DFT results

DFT (r2SCAN) predicts that G-phase Zr$_6$Co$_{16}$Si$_7$ has a crystal density of 7.61 g/cm³, an energy relative to competing phases of -50 meV atom⁻¹, a cohesive energy of the solid of 5.51 eV atom⁻¹ and a DOS at the Fermi level of 0.43 per eV per atom.

r2SCAN+U+rVV10 predicts that Mn5(TeO3)4Cl2 (space group P21/c) has a crystal density of 4.88 g/cm³ and an energy relative to competing phases of -18 meV atom⁻¹.